Formula; System; Theory; Remark; Result
AlMe2Cl adsorbed on α-quartz SiO2(0001) with 9.7 geminal silanols per nm²; coverage 0.70 per nm², intact; r2SCAN+rVV10; -; "E_def(surface) 0.47 eV; E_def(adsorbate) 0.34 eV; E_int between the deformed adsorbate and surface -2.15 eV; adsorption energy contribution from nonlocal vdW correlation -0.31 eV"
C2H4 adsorbed on hydroxylated α-Al2O3(0001), with 15.3 bridging OH per nm²; coverage 0.73 per nm², intact; r2SCAN+rVV10; -; "E_def(surface) 0.01 eV; E_def(adsorbate) 0.00 eV; E_int between the deformed adsorbate and surface -0.33 eV; adsorption energy contribution from nonlocal vdW correlation -0.14 eV; change in vibrational zero-point energy (ZPE) due to adsorption 0.04 eV; highest adsorbate harmonic frequency 3204 cm⁻¹"
atomic F adsorbed on Si(100)-(2×1), with one H on each dimer atom; coverage 0.85 per nm²; r2SCAN+rVV10; a bond of the surface opens; "E_def(surface) 2.07 eV; E_int between the deformed adsorbate and surface -5.83 eV; adsorption energy contribution from nonlocal vdW correlation -0.06 eV; change in vibrational zero-point energy (ZPE) due to adsorption 0.06 eV; highest adsorbate harmonic frequency 805 cm⁻¹"
PCl3 on clean Ru(0001); coverage 0.99 per nm², intact; r2SCAN+rVV10; at best metastable, as a reacted form is lower in r2SCAN+rVV10; "E_def(surface) 0.19 eV; E_def(adsorbate) 0.37 eV; E_int between the deformed adsorbate and surface -3.15 eV; adsorption energy contribution from nonlocal vdW correlation -0.57 eV; change in vibrational zero-point energy (ZPE) due to adsorption 0.01 eV; highest adsorbate harmonic frequency 529 cm⁻¹"
SiMe4 adsorbed on fluorinated monoclinic HfO2(001), with 7.6 bridging F per nm²; coverage 0.95 per nm², intact; r2SCAN+rVV10; "one of several forms of this termination; the surface is metastable, as it has a lower form"; "E_def(surface) 0.13 eV; E_def(adsorbate) 0.07 eV; E_int between the deformed adsorbate and surface -0.82 eV; adsorption energy contribution from nonlocal vdW correlation -0.34 eV"
MgCp2 adsorbed on amorphous Si3N4 with 4.3 NH2 and 4.3 NH per nm²; coverage 0.86 per nm², intact; r2SCAN+rVV10; "partly dissociated, with a bond stretched by over 18%; one small patch, and a learned potential made the glass; the surface is metastable, as it has a lower form"; "E_def(surface) 0.69 eV; E_def(adsorbate) 1.76 eV; E_int between the deformed adsorbate and surface -3.68 eV; adsorption energy contribution from nonlocal vdW correlation -0.57 eV"
HF on hydroxylated anatase TiO2(001) with 4.7 terminal OH per nm²; coverage 0.78 per nm², intact; r2SCAN+rVV10; "the real surface's reconstruction is left out; at best metastable, as a reacted form is lower in r2SCAN+rVV10"; "E_def(surface) 0.14 eV; E_def(adsorbate) 0.09 eV; E_int between the deformed adsorbate and surface -0.92 eV; adsorption energy contribution from nonlocal vdW correlation -0.05 eV; change in vibrational zero-point energy (ZPE) due to adsorption 0.08 eV; highest adsorbate harmonic frequency 2880 cm⁻¹"